DFT results

When a Si monomer on Pd(100) is calculated with DFT-PBEsol, the nearest-neighbour distance to Pd at the preferred adsorption site is 2.24 angstrom, the height above the topmost atom of the clean surface at the most stable adsorption site is 0.84 angstrom, the Bader charge at the most stable site is 1.28 e and the absolute Hirshfeld spin moment of the adatom at its most stable site is 0.00 Bohr magnetons.